## CCHCCHCO* → CHCCHC* + CO* on Co(0001)
rev-vdW-DF2 results
C–C separation in the transition state of the bond undergoing scission: 1.71 Å
imaginary frequency of the transition state (magnitude, rigid slab): 301 cm^-1
net Bader charge of the adsorbate at the transition state: -1.21 e
ZPE correction to the forward barrier: -0.06 eV

## ReGa3 (P42/mnm, tetragonal), r2SCAN structure
r2SCAN results
average Fermi velocity: 2.40 ×10⁵ m/s

## gaseous Zn(OSiMe3)2
PBE0-D3(BJ) results
Zn-L bond length (L bound through O): 1.741 Å
partial charge on the central Zn from IAO population analysis: 1.45 e
Bader partial charge on the Zn centre: 1.26 e

## atomic N adsorbed on hydroxylated monoclinic ZrO2(-111) (bridging OH: 4.5 nm⁻²), coverage 0.75 per nm²
rev-vdW-DF2//r2SCAN+rVV10 results
remark: not checked against measurements
adsorption energy, negative when adsorption is favourable: -1.86 eV
adsorption energy with respect to 1/2 N2(g): 3.30 eV